Simulation summary

PET-OMAD-S (machine-learned potential) predicts that a V_S[0] center (site 4 of 4) in lead tin zinc sulfide (PbSn2ZnS4) [Cm] (32-atom cell, from the pure elements) has a defect formation enthalpy ΔHf of 2.10 eV.
WC gives a neutral O vacancy (site 1 of 3) in Li2FeAlO4 [Pmn21] (32-atom cell, from the pure elements) (remark: doubtful: it includes the strain energy of another functional's geometry) a defect formation enthalpy ΔHf of 4.78 eV.
SevenNet-l3i5 (machine-learned potential) predicts that a V_Mn[0] center in Heusler Co2MnGa [Fm-3m] (32-atom cell, from the pure elements) has a defect formation enthalpy ΔHf of 2.16 eV.
r2SCAN+D3(BJ)-ATM gives a neutral N vacancy (next to 4 In) in In4GaN5 [Imm2] (30-atom cell, from the pure elements) a defect formation enthalpy ΔHf of 1.83 eV.